Calculated properties

We ran r²SCAN+rVV10 on molybdenum ditelluride (0001) [P63/mmc] with a magnesium orthosilicate (100) [Pnma] overlayer and found that its ideal work of separation is 0.434 J m⁻², its shortest nearest-neighbor distance across the interface is 2.91 Å and its interfacial dipole is 0.210 eV.